r²SCAN predicts that the (10-11) surface of CaCu5-type LaCo5 (P6/mmm) (ending in half a plane of Co over Co and LaCo2) has a γ_surf of 1.74 J/m2.
r2SCAN+rVV10 with HSE06 band edges predicts that Br incorporated on the Cl sublattice (Br_Cl) in C₁₃H₁₁ClCuN₃ (Cmc2₁, no. 36) (chemical potential limit: equilibrium with host decomposition phases) has a midgap formation energy of 0.02 eV.
r²SCAN gives the (100) surface plane of Y₆Al₂O (Fm3̄m, no. 225) (Y₄O-terminated, with Y₂Al₂ beneath) a WF of 3.23 eV.
r²SCAN gives the (110) surface plane of CsBC₃BrF₉ (P2₁3, no. 198) (terminated by F (out of CF), with half a plane of F, half a plane of F, half a plane of F, F, C (out of CF) and C beneath) a γ_surf of 0.08 J/m2.
r²SCAN predicts that the (010) surface plane of CaP₄O₁₁ (P2₁/c, no. 14) (O-terminated, with O, O, O, P and P beneath) has a γ_surf of 0.54 J/m2.
HSE gives the (100) surface plane of Ba₂ZrTiO₆ (Fm3̄m, no. 225) (ZrTiO₄-terminated, with Ba₂O₂ beneath, from the bulk band edges) a CBM depth below vacuum of 3.11 eV.
r2SCAN+rVV10 with HSE06 band edges predicts that a Te antisite on the Ge site (Te_Ge) in Ag₂GeTe₂S (Cmc2₁, no. 36) (in the growth regime where the defect forms most readily) (remark: further charges may be stable) has a midgap formation energy of 0.77 eV.
r2SCAN with HSE06 band edges gives N incorporated on the O sublattice (N_O) in brookite TiO₂ (8c position, (x, y, z) = (0.18, 0.51, 0.35)) (remark: further charges may be stable) a PL band width W(300 K) for electron capture by the 0 state of 0.66 eV.
r²SCAN predicts that the (201) surface plane of W₂MnB₂ (P4/mbm, no. 127) (B-terminated, with W beneath) has a γ_surf of 3.14 J/m2.
r2SCAN with HSE06 band edges predicts that vanadium incorporated on the Mo sublattice in scheelite-type BaMoO₄ has a PL band width W(300 K) for electron capture by the 0 state of 0.63 eV.
HSE gives the (110) surface plane of CuAlGeS₄ (I4̄, no. 82) (terminated by half a plane of GeS₂, with CuAlS₂ beneath, from the bulk band edges) a CBM depth below vacuum of 3.71 eV.
r²SCAN predicts that the (110) surface plane of Bi₂O₂(SO₄) (C2/c, no. 15) (Bi-terminated, with Bi and 5 O beneath, from the bulk band edges) has an ionization potential (IP) of 5.66 eV.